Simulation summary

orthorhombic Na2AuAs in Cmcm, orthorhombic | r²SCAN | energy of the cheapest swap of two unlike atoms 1.49 eV
Chevrel phase InMo6Se8, (11-23) slab | r²SCAN | surface energy 0.37 J/m2
Ag8BiRh7S16 in Cm | HSEsol | energy of formation -0.50 eV/atom
tetragonal Sn3Te in P4/mmm, tetragonal | r2SCAN+rVV10 | elongation of the equilibrium shape 1.02 | flatness of the equilibrium shape 1 | mean surface energy of the equilibrium shape 0.49 J/m² | formation energy of a 5 nm particle 0.041 eV per atom | sphericity of the equilibrium shape 0.93
orthorhombic AuAsSe in Pnma, orthorhombic | r2SCAN+rVV10 (remark: with most of the surface rearranged) | elongation of the equilibrium shape 1.07 | flatness of the equilibrium shape 1 | share of the equilibrium shape on its main form of face 35 % | mean surface energy of the equilibrium shape 0.319 J/m² | formation energy of a 5 nm particle 0.119 eV per atom | sphericity of the equilibrium shape 0.94
trigonal Ag2InGaO4 in P-3m1, trigonal | r²SCAN | energy of formation -1.28 eV/atom
tetragonal Sr2GaSbO6 in I4/m, tetragonal, (211) slab | r2SCAN+rVV10 (remark: may be polar) | surface energy 1.67 J/m2
orthorhombic ScGe2 in Cmcm, orthorhombic, (061) slab | r2SCAN+rVV10 | surface energy 1.21 J/m2
Ru11TcO48 in P1 | r2SCAN+rVV10 | bulk modulus 17 GPa
cubic Zr3Cu3O in Fd-3m, cubic, (111) slab | r²SCAN (remark: on the Zr side of (111), next to Zr) | barrier to splitting adsorbed H2 in r2SCAN 0.04 eV | transition-state energy for splitting H2 in r2SCAN -0.45 eV
Cu2CdSiTeSe3 in Cm | r2SCAN+rVV10 | density 5.61 g/cm³ | energy above competing phases 18 meV/atom | cohesive energy 3.51 eV/atom
hexagonal YInO3 in P63cm, hexagonal | DD-r2SCANH with spin-orbit coupling | excess of the least direct gap over the band gap by DD-r2SCANH 0.29 eV